First-principles data

crystal, space group, case, method, remark, result
sapphire (alumina), -, "Si–H complex (Si(Al)–H(i)), total magnetic moment 1 μB for q = +1 and 0 μB for q = 0, metastable configuration at q = +1", HISS, "one charge is never the lowest (negative U); such barriers missed their lab check, and real ones can be far lower", "height of the crossing point above the initial-state minimum in the configuration coordinate diagram, electron capture at q = +1 0.45 eV; non-radiative electron-capture barrier by Marcus theory, starting from charge state +1 0.36 eV; hole capture barrier E_b (classical, CCD, initial charge state q = 0) 0.96 eV; Marcus activation energy for hole capture by the defect in charge state 0 0.32 eV"
amorphous SiBCN with 8% H (modelled as Si28B24N54C8H10), -, one Xe atom, r2SCAN+rVV10, "not checked against measurements; the glass is a bond-switching model; in some cells counted from a lower form of the glass, or what the saddle joins is unconfirmed, or a structure isn't fully relaxed, or the barrier is only a lower bound for its path, or one of the path's saddles is unconfirmed, so the barrier may be too low", "5-cell median of the bottleneck energy on the easiest diffusion path through the glass, relative to the most stable site 3.61 eV; ZPE-corrected diffusion barrier (highest point on the lowest-barrier path through the glass, relative to the most stable site, median of 5 cells) 3.62 eV"
rutile TiO2, P42/mnm, "Hg on Ti's site, charge -1, spin 1/2, about Ci symmetry, nucleus: O with 2 Ti at 1.83 to 1.86 Å and 1 Hg at 2.31 Å, 2.31 Å from the atom with the most spin, mean of 2 alike", r2SCAN on HSE06 geometries, this charge is never the stable one, ¹⁷O C_Q -1.98 MHz; Voronoi spin population of the atom 0.032 electrons
"ZnO with dual cation substitution by Na (4.17%) and Al (4.17%) in the layered-hexagonal (h-BN-type) phase, layers held planar", -, "unstressed, disorder represented by a single Zn44Na2Al2O48 quasirandom cell", HSE06 on r2SCAN+rVV10 geometries, not checked against measurements, total energy relative to the wurtzite structure 120.4 meV per formula unit
Ga2O3 (amorphous), -, "Ga atom (neighbours O at 1.85, 1.88 and 1.88 Å; H at 1.66 Å; nearest metal Ga at 2.97 Å; 1.66 Å from the defect) at an O vacancy holding two H (charge 0; as two H on metals; the missing O was bonded to 3 Ga; nearest metals Ga at 1.8 Å, Ga at 1.9 Å, Ga at 2.0 Å, Ga at 2.8 Å and Ga at 3.2 Å)", DFT-r2SCAN, such values missed their lab check; a learned potential made the glass, gallium-71 quadrupolar coupling C_Q -13.8 MHz; quadrupolar asymmetry 0.61
amorphous oxide of Ga and Zn in the atomic ratio 2:1, -, "Ga atom (neighbours O at 1.87, 1.88, 1.99 and 2.00 Å; H at 1.63 Å; nearest metal Ga at 2.89 Å; 1.63 Å from the defect) at an O vacancy holding one H (charge -1; as H on metal; the missing O was bonded to 2 Ga and 1 Zn; nearest metals Zn at 1.8 Å, Ga at 1.8 Å, Ga at 2.4 Å, Ga at 3.0 Å and Ga at 3.2 Å)", LAK on r2SCAN geometries, such values missed their lab check; a learned potential made the glass; it may ionize in a larger cell; metals trap two of the electrons, gallium-71 quadrupolar coupling C_Q -7.8 MHz; quadrupolar asymmetry 0.40
bare m-HfO2(-111) surface, -, "surface Hf atom (bonded to 6 O, and to F of the adsorbate; 0.9 Å below the adsorbate-free surface's top heavy atom) beside intact adsorbed ClF3, surface coverage 0.76 nm⁻²", r2SCAN+rVV10, "at best metastable, as a reacted form is lower", minimum Hf–O bond length 1.98 Å; longest Hf–O bond length 2.39 Å; Hf–F bond length to the adsorbate 2.29 Å
the gas-phase dissociation MnCp(CO)(PH3)⁻ → MnCp(CO)⁻ + PH3, -, -, ωB97M-V//ωB97X-D3(BJ), not checked against measurements; spin-contaminated, ΔE_diss(0 K) 0.57 eV
the reaction Ru(CH2CHCH2)2(cod)* → Ru(CH2CHCH2)(CH2CHCH)(cod)* + H* on Ru(0001) precovered with 10.1 H per nm², -, "1.59 nm² cell, cod: 1,5-cyclooctadiene", rev-vdW-DF2, "this method missed its lab check on clean surfaces' barriers; the search may have missed a lower arrangement of the layer; the barrier may be too low, as DFT didn't follow the whole path", "E_a from the adsorbed reactant 0.30 eV; transition-state destabilization relative to the clean surface, both energies referenced to the gas (positive = less stable) 0.31 eV"
HfSiO4, I41/amd, "Mn on Hf's site, charge -2, spin 5/2, about D2d symmetry, nucleus: Si with 4 O at 1.60 to 1.64 Å, 3.0 Å from the atom with the most spin, mean of 2 alike", DFT-HSE06, the isotropic part lacks core polarization, ²⁹Si isotropic hyperfine coupling constant 0.15 MHz; ²⁹Si anisotropic HFCC A_aniso (A∥ = A_iso + 2A_aniso) -0.54 MHz
otherwise clean Si0.5Ge0.5(001)-(2×1) coherently strained to Si (−2.0% strain), -, "reaction CH2* → CH* + H* (decomposition of an adsorbed fragment; the group's H moves to a surface Ge atom that is bonded to its site) bridging neighbouring atoms of two dimers in one row (Si and Si), 2.36 nm² surface cell", r2SCAN+rVV10, one random arrangement of the alloy; other bonds change too, "TS distance between the H and Ge atoms that become bonded 1.71 Å; TS bond length of the C–H bond that is cleaved 1.68 Å; ν_i(TS), lower bound 1185 cm-1"
mono-Cl-terminated Si(100)-(2×1) (one Cl bonded to each dimer atom), -, "etch step Cl(g) → Cl (on its neighbour Si), with none of the surface's bonds parted (the first reaction of Cl• near the C-Si back bond of (*Si)2(*SiCl)CCl; C in place of the reacting Si atom), 1.18 nm² surface cell", rev-vdW-DF2//r2SCAN+rVV10, r2SCAN+rVV10 missed its lab check on barriers; another bond may react more easily; its electronic state is in doubt; semilocal DFT tends to lower or remove radicals' barriers; the etchant has already bound at the start; the saddle may be that of another motion; without the halogen atom's spin-orbit coupling, transition-state energy relative to the separated reactants -1.48 eV